DFT results

cubic BaFeO3 (Pm-3m) | r2SCAN+U | density: 6.44 g/cm³ | energy above competing phases: 47 meV/atom | states at Fermi level: 0.17 per eV per atom; vs measured: BaFeO3 (perovskite type): density = 6.303 g/cm³ (X-ray cell volume)
Rb2NaNbF6 (I4/mmm) | r2SCAN | mean surface energy of the equilibrium shape: 0.44 J/m² | flatness of the equilibrium shape: 1.05 | elongation of the equilibrium shape: 1 | sphericity of the equilibrium shape: 0.96 | formation energy of a 5 nm particle: -3.024 eV per atom
I$_{5}$NaSn$_{2}$ (#63), (001)-oriented surface | r2SCAN | surface energy: 0.08 J/m²
Sc2Zr6N7 (Fm-3m) | r2SCAN | formation energy: -1.91 eV per atom
AgAs$_{2}$In$_{3}$S$_{2}$ (#115), (001)-oriented surface | r2SCAN+rVV10 | semilocal electron affinity: 5.13 eV | semilocal ionisation energy: 5.42 eV
Cs$_{2}$F$_{4}$O$_{8}$W$_{3}$ (#5), (001)-oriented surface | r2SCAN+rVV10 | surface energy: 0.24 J/m²
Te$_{5}$TlZr$_{4}$ (#156) | r2SCAN+rVV10 | density: 7.67 g/cm³ | energy above competing phases: 19 meV/atom | cohesive energy: 4.83 eV/atom | states at Fermi level: 0.36 per eV per atom
C$_{11}$Ta$_{9}$Zr$_{4}$ (#1) | r2SCAN | magnetic moment: 0.00 μB per atom
CuNi$_{11}$Sn$_{2}$Te$_{4}$ (#99) | r2SCAN | mean surface energy of the equilibrium shape: 0.54 J/m² | share of the equilibrium shape on its main form of face: 67 % | flatness of the equilibrium shape: 4.17 | elongation of the equilibrium shape: 1 | sphericity of the equilibrium shape: 0.67 | formation energy of a 5 nm particle: -0.048 eV per atom
Al$_{2}$GdLuO$_{6}$ (#31) | r2SCAN | density: 7.88 g/cm³ | energy above competing phases: 11 meV/atom | cohesive energy: 6.84 eV/atom
AlMg$_{6}$SbTe$_{7}$Zn (#31) | HSE06 with spin-orbit coupling where it matters, averaged at 300 K, over all directions | mean hole mass in HSE06: 0.39 mₑ
BiNa$_{2}$O$_{6}$Sb (#146) | r2SCAN | magnetic moment: 0.00 μB per atom